formula, space group, theory, V/N [A^3/atom]
CuAlSTe, Ama2, DFT-r2SCAN, 22.6
C2H6N4S2, P2_1/c, r2SCAN+rVV10, 10.4